Computed values

According to transition-state theory on rev-vdW-DF2//r2SCAN+rVV10, (ethylcyclopentadienyl)(pyrrolyl)ruthenium adsorbed on pristine Ru(0001) (lateral cell area: 1.01 nm²) (remark: this method missed its lab check on desorption; crowded by its periodic images; the adsorbed molecule has a nearly broken bond) has an activation energy for molecular desorption from the Arrhenius equation at 250 °C of 3.92 eV, a log10(k_des/s⁻¹) for molecular desorption at 150 °C of -28.1, a log10(k_des/s⁻¹) for molecular desorption at 250 °C of -19.1, a log10(k_des/s⁻¹) for molecular desorption at 350 °C of -13.1 and a log10(k_des/s⁻¹) for molecular desorption at 450 °C of -8.7. At the transition-state theory on r2SCAN+rVV10 level, tetrakis(dimethylamido)hafnium adsorbed on β-Si3N4(0001) surface terminated with 6.0 OH nm⁻² and 6.0 NH nm⁻² (lateral cell area: 1.50 nm²) (remark: not checked against measurements; the slab has a lower form) shows an activation energy for molecular desorption from the Arrhenius equation at 250 °C of 0.95 eV, a log10 of the prefactor of molecular desorption in s⁻¹ at 250 °C of 20.6, a log10(k_des/s⁻¹) for molecular desorption at 150 °C of 9.3, a log10(k_des/s⁻¹) for molecular desorption at 250 °C of 11.5 and a log10(k_des/s⁻¹) for molecular desorption at 350 °C of 12.9. According to transition-state theory on rev-vdW-DF2//r2SCAN+rVV10, bis(ethylcyclopentadienyl)ruthenium adsorbed on a full inhibitor layer of methanesulfonic acid (bound by MeSO3H + OH* → CH3SO3* + H2O; 3.4 per nm²) on a-SiO2 with a surface OH coverage of 4.1 per nm² (lateral cell area: 1.45 nm²) (remark: not checked against measurements; one patch of a glass that a learned potential made; the slab has a lower form; with estimated vibrations) has an activation energy for molecular desorption from the Arrhenius equation at 250 °C of 0.58 eV, a log10(k_des/s⁻¹) for molecular desorption at 150 °C of 11.3 and a log10(k_des/s⁻¹) for molecular desorption at 250 °C of 12.7. At the transition-state theory on r2SCAN+rVV10 level, Mo(C6H6)2 adsorbed on a full inhibitor layer of bis(dimethylamino)dimethylsilane (bound by SiMe2(NMe2)2 + H* → SiC4H12N* + C2H7N; 1.8 per nm²), less one molecule per cell, on a-Al2O3 with a surface OH coverage of 7.2 per nm² (lateral cell area: 1.11 nm²) (remark: not checked against measurements; a structure isn't fully relaxed; one patch of a glass that a learned potential made; the slab has a lower form; with estimated vibrations) shows an activation energy for molecular desorption from the Arrhenius equation at 250 °C of 0.93 eV, a log10 of the prefactor of molecular desorption in s⁻¹ at 250 °C of 16.4, a log10(k_des/s⁻¹) for molecular desorption at 150 °C of 5.3, a log10(k_des/s⁻¹) for molecular desorption at 250 °C of 7.5 and a log10(k_des/s⁻¹) for molecular desorption at 350 °C of 8.9. According to transition-state theory on r2SCAN+rVV10, (cyclopentadienyl)tris(dimethylamido)hafnium adsorbed on a full inhibitor layer of methanethiol (bound by MeSH → CH3S* + ½ H2; 8.1 per nm²) on bare W(110) (1.48 nm² cell) (remark: not checked against measurements; with estimated vibrations) has an activation energy for molecular desorption from the Arrhenius equation at 250 °C of 0.63 eV, a log10 of the prefactor of molecular desorption in s⁻¹ at 250 °C of 19.1, a log10(k_des/s⁻¹) for molecular desorption at 150 °C of 11.5 and a log10(k_des/s⁻¹) for molecular desorption at 250 °C of 13.0. According to transition-state theory on optB88-vdW//r2SCAN+rVV10, butylamine adsorbed on pristine Mo(110) (lateral cell area: 1.12 nm²) (remark: not checked against measurements) has an activation energy for molecular desorption from the Arrhenius equation at 250 °C of 1.49 eV, a log10(k_des/s⁻¹) for molecular desorption at 150 °C of 0.1, a log10(k_des/s⁻¹) for molecular desorption at 250 °C of 3.5, a log10(k_des/s⁻¹) for molecular desorption at 350 °C of 5.8 and a log10(k_des/s⁻¹) for molecular desorption at 450 °C of 7.4. According to transition-state theory on ωB97M-V//r2SCAN+rVV10, HfCl4 adsorbed on a full inhibitor layer of pyridine (bound by pyridine + H* → C5H6N*; 1.4 per nm²) on a-TiO2 with a surface OH coverage of 4.1 per nm² (lateral cell area: 1.46 nm²) (remark: not checked against measurements; one patch of a glass that a learned potential made; the reference layer relaxed to a lower form; with estimated vibrations) has an activation energy for molecular desorption from the Arrhenius equation at 250 °C of 1.84 eV, a log10(k_des/s⁻¹) for molecular desorption at 150 °C of -4.1, a log10(k_des/s⁻¹) for molecular desorption at 250 °C of 0.1 and a log10(k_des/s⁻¹) for molecular desorption at 350 °C of 2.9. According to transition-state theory on optB88-vdW//r2SCAN+rVV10, butanal adsorbed on Cu2O(100) with 5.6 bridging OH per nm² (a model of copper's native oxide) (1.43 nm² cell) (remark: not checked against measurements) has an activation energy for molecular desorption from the Arrhenius equation at 250 °C of 0.65 eV, a log10(k_des/s⁻¹) for molecular desorption at 150 °C of 9.0, a log10(k_des/s⁻¹) for molecular desorption at 250 °C of 10.5, a log10(k_des/s⁻¹) for molecular desorption at 350 °C of 11.5 and a log10(k_des/s⁻¹) for molecular desorption at 450 °C of 12.2. According to transition-state theory on r2SCAN+rVV10, bis(ethylcyclopentadienyl)ruthenium adsorbed on a full inhibitor layer of (dimethylamino)trimethylsilane (bound by SiMe3(NMe2) + H* → SiC3H9* + C2H7N; 2.5 per nm²) on a-HfO2 with a surface OH coverage of 6.7 per nm² (lateral cell area: 1.19 nm²) (remark: not checked against measurements; one patch of a glass that a learned potential made; with estimated vibrations) has an activation energy for molecular desorption from the Arrhenius equation at 250 °C of 0.78 eV, a log10 of the prefactor of molecular desorption in s⁻¹ at 250 °C of 18.2, a log10(k_des/s⁻¹) for molecular desorption at 150 °C of 8.9, a log10(k_des/s⁻¹) for molecular desorption at 250 °C of 10.7 and a log10(k_des/s⁻¹) for molecular desorption at 350 °C of 11.9. According to transition-state theory on optB88-vdW//r2SCAN+rVV10, bis(cyclopentadienyl)ruthenium adsorbed on bare TiN(100) surface (lateral cell area: 1.16 nm²) (remark: not checked against measurements) has an activation energy for molecular desorption from the Arrhenius equation at 250 °C of 0.64 eV, a log10(k_des/s⁻¹) for molecular desorption at 150 °C of 8.2, a log10(k_des/s⁻¹) for molecular desorption at 250 °C of 9.7, a log10(k_des/s⁻¹) for molecular desorption at 350 °C of 10.7 and a log10(k_des/s⁻¹) for molecular desorption at 450 °C of 11.4. At the transition-state theory on optB88-vdW//r2SCAN+rVV10 level, HfCl4 adsorbed on native oxide of Co metal (wurtzite CoO(0001) model, 5.7 bridging OH groups per nm²) (lateral cell area: 1.40 nm²) (remark: not checked against measurements; includes a rearrangement of the surface; this method nearly closes the oxide's gap) shows an activation energy for molecular desorption from the Arrhenius equation at 250 °C of 2.78 eV, a log10(k_des/s⁻¹) for molecular desorption at 150 °C of -16.0, a log10(k_des/s⁻¹) for molecular desorption at 250 °C of -9.7, a log10(k_des/s⁻¹) for molecular desorption at 350 °C of -5.4 and a log10(k_des/s⁻¹) for molecular desorption at 450 °C of -2.3.